First-principles data

Crystal  Space group  System  Functional  Remark  Result
Cu2Al3  #164  tantalum-for-aluminum substitution (6-fold site), 1 in every 27 substituted  optB86b-vdW  doubtful: it includes the strain energy of another functional's geometry  energy of substitution 1.90 eV
orthorhombic zinc silicon nitride  #33  platinum-for-zinc substitution, 1 in every 8 substituted  PBEsol+SOC  -  computed highest occupied to lowest unoccupied eigenvalue gap 0.078 eV
Ba2MgAsSb  #36  (100) surface plane, film 7.1 angstroms in thickness  HSE06  -  average nearest-neighbor distance ⟨d_NN⟩ 2.946 Å; film thickness (nucleus to nucleus) 5.280 Å; shortest interatomic distance 2.559 Å
Mg2Hg2Pb3GeAs8  #5  -  LDA  doubtful: it includes the strain energy of another functional's geometry  E_mix (ref. MgHgPb2As4 and MgHgGe2As4, both I-4) 6.841 meV atom⁻¹
Rh3Sn4  #12  (100) surface plane, film 6.3 angstroms in thickness  SCAN+rVV10  doubtful: it includes the strain energy of another functional's geometry  surface energy σ 1.73 J/m2
Y8As4PSe3  #166  neutral vacant yttrium site (next to 3 As, 1 P and 2 Se), 32-atom host supercell  HSE06  -  electronic density of states near the Fermi level (within about 0.4 eV) 0.167 states/eV per atom
Pd2CuAl3  #164  -  PBEsol  -  E_form -0.69 eV per atom
PtAgCu2  #139  nickel-for-copper substitution, 1 in every 16 substituted  vdW-DF2  doubtful: it includes the strain energy of another functional's geometry  energy of substitution 0.36 eV